At the HSE06 hybrid DFT level, the B_Si-Pt_Si associate in diamond cubic silicon (Fd3̄m, #227) (charge 0, spin 1/2, about C3v symmetry, nucleus: Si with 4 Si at 2.35 to 2.38 Å, 7.83 Å from the atom with the most spin, mean of 3 alike) shows a net spin within the atom's Voronoi cell of 0.009 electrons, a s-projected spin magnetization within the atom's PAW sphere of 0.001 electrons and a l = 1 component of the spin population in the atom's PAW sphere of 0.004 electrons.